Simulation summary

Formula & Space group & Case & Functional & Result \\
\hline
Ni$_2$PtPd & C2/m & -3% equibiaxial strain in (001), other strain components zero & WC & near-Fermi-level density of states (DOS, window half-width ≈ 0.2 eV) 1.403 states/eV per atom; ⟨v$_F$⟩ 2.735 10⁵ m/s; electron spin polarization in an energy window around E$_F$ -64.85 %; maximum local spin moment 0.748 μ_B \\
InP & I4/mcm & - & DFT (PBEsol) & near-Fermi-level density of states (DOS, window half-width ≈ 0.2 eV) 0.492 states/eV per atom \\
cubic perovskite BaNbO$_3$ & Pm-3m & (001) biaxial strain, ε = -3% & TPSS & near-Fermi-level density of states (DOS, window half-width ≈ 0.2 eV) 0.228 states/eV per atom \\
TaCoBa₂O₆ & P4/mmm, #123 & - & revPBE & near-Fermi-level density of states (DOS, window half-width ≈ 0.2 eV) 0.277 states/eV per atom; electron spin polarization in an energy window around E$_F$ -58.04 %; maximum local spin moment 2.421 μ_B \\